DFT results

Compound & Symmetry & Case & Theory & Result \\
\hline
CuH6IrK2 & P-3m1 & +1% biaxial strain in the (0001) plane, other dimensions held & r²SCAN & energy difference ΔE with respect to the unstrained lattice 0.481 meV/atom; average in-plane stress (tensile positive) 0.543 GPa \\
Ag2CuIn & I4/mmm & - & HISS & volume per atom 17.2 Å³ per atom \\